Computed values

- amorphous InGaZnO4 generated with a cooling rate of 3 K/ps, O atom (bonded to 2 In and 1 Ga; 3.31 Å from the defect) at an O vacancy holding one H (charge +1; as H on metal; the missing O was bonded to 2 Ga and 1 Zn; nearest metals Ga at 1.7 Å, Zn at 1.8 Å, Ga at 2.1 Å, Zn at 3.6 Å and In at 3.6 Å): r²SCAN (remark: not checked against measurements; a learned potential made the glass; includes a lasting rearrangement of the glass; without the cell's charged background, about 0.2 eV higher per unit of positive charge; with the core hole its sign may differ) initial-state contribution to the O 1s binding energy shift from the average over O atoms in the defect-free film -0.13 eV, initial-state oxygen 1s core-electron binding energy minus that of the same atom without the defect 0.00 eV